When an O atom (bonded to 2 In and 1 Zn at 1.96 to 2.10 Å) in a-In–Ga–Zn–O with cation ratio In:Ga:Zn = 2:1:1 (defect-free, melt-quenched sample 8) is calculated with LAK on r²SCAN geometries (remark: such values missed their lab check; a learned potential made the glass), the C_Q(¹⁷O) is 5.40 MHz.